Computed values

Crystal & Space group & Case & Functional & Remark & WF [eV] \\
\hline
CuAl$_2$S$_4$ & No. 160 & 2D form, layer count 2 & PBE+D3(BJ) & doubtful & 6.61 \\